{"compound": "Nb3Mo", "space_group": "Fm-3m", "system": "neutral Nb vacancy (next to 8 Nb), 32-atom cell", "method": "DFT-PBEsol", "N(E) within ~0.4 eV of EF [states/eV per atom]": 1.050}